Computed values

Compound; Space group; Theory; Remark; Formation energy [eV/atom]
Zr2N (zirconium nitride); P-31m; HSE06; doubtful: it includes the strain energy of another functional's geometry; -1.28
Ag3InSb2 (silver indium antimonide); I4/mmm; r²SCAN; -; 0.14
InGa5P3Sb3; P3m1; MACE-MPA-0 (machine-learned potential); -; -0.17
BaHfAs2 (barium hafnium arsenide); P6_3/mmc; PET-OMat-S (machine-learned potential); -; -1.04
Hf-Al-Mn compound HfAl2Mn3; P4/mmm; r²SCAN; -; -0.23
TiSn; P6/mmm; r²SCAN; -; -0.30
RbH2SI; Pmma; GGA-PBEsol; -; -0.76
ZrAgCuSn; F-43m; MACE-MPA-0 (machine-learned potential); -; -0.08
Sc-Fe-Al compound Sc2Fe2Al; Immm; r²SCAN; doubtful; -0.14
CdAlAsSe; R3m; PET-OMat-S (machine-learned potential); -; -0.54
TlSrSCl; R3m; HSE06; doubtful: it includes the strain energy of another functional's geometry; -1.70
ordered CsLaS0.5Se1.5; P3m1; PET-MAD-S 1.6 (machine-learned potential); -; -2.15